Computed values

Q: What does PBE give for the (010) facet of GeSi₂N₄ (P2₁/m, #11) (7.4 Å film) (remark: doubtful: it includes the strain energy of another functional's geometry)?
A: The surface energy is 2.41 J/m2.

Task: estimate the PBEsol result for SnGe₅ (Imm2, #44).
Answer: formation energy 0.02 eV/atom